At the SevenNet-l3i5 (machine-learned potential) level, MgCdZn₂Se₄ [P3m1] shows a lowest Γ-point phonon frequency excluding acoustic modes (imaginary reported as negative) of 32.02 cm-1.